DFT results

Within DFT (r2SCAN), MgBi2O6 (space group P-31m) (remark: doubtful) is found to have a hole effective mass (harmonic mean over directions) of 3.994 m_e.
Cr2MoSi (space group Ama2) was studied in MACE-MPA-0 (machine-learned potential), where its enthalpy of formation equals -0.25 eV/atom.
AlB2P2As (space group I-4m2) (+3% biaxial strain parallel to (100)) was studied in PET-OMat-S (machine-learned potential), where its mean atomic volume equals 16.0 Å³/atom.
Al3PAsSb (space group P3m1) was studied in DFT (PBEsol), where its C13 equals 36.49 GPa, its C33 equals 134.9 GPa, its C44 equals 31.40 GPa, its Poisson's ratio from the Hill-averaged bulk and shear moduli equals 0.272, its empirical Vickers hardness estimate equals 5.494 GPa and its polycrystalline longitudinal sound velocity equals 5.724 km s⁻¹.
Within DFT (LDA), ordered ZnSn0.5Si0.5P2 (space group I-4) is found to have an enthalpy of formation of -0.26 eV/atom.
Within DFT (r2SCAN), Y3C2 (space group P-3m1) (remark: doubtful) is found to have a phonon contribution to the basal-plane electrical resistivity at 300 K of 27.88 μΩ·cm, a phonon contribution to the c-axis resistivity at 300 K of 293.6 μΩ·cm, a λ_e-ph of 0.165 and an electron mean free path λ (300 K) of 10.22 nm.
Within hybrid DFT (HSE06), Mo2AlC (space group P63/mmc) (lattice parameters set to Ta2AlC values) is found to have a DOS within ~0.2 eV of E_F of 0.440 states/eV per atom.
Within optB88-vdW, HfPt2S3Se3 (space group Cm) is found to have a calculated E_g^dir of 0.882 eV.
Within DFT (r2SCAN), ordered Ba0.5Ca0.5ZnPb (space group P-3m1) is found to have an enthalpy of formation of -0.52 eV/atom.
Within hybrid DFT (HSE06), PtRh2Ga (space group Cmmm) (remark: without LO-TO splitting) is found to have an ω_max(Γ) of 244 1/cm.
HfTiSi (space group I4/mmm) was studied in MACE-MPA-0 (machine-learned potential), where its compression modulus equals 153 GPa.
Within MACE-MPA-0 (machine-learned potential), NbHf2SiC4 (space group P3m1) is found to have a compression modulus of 140 GPa.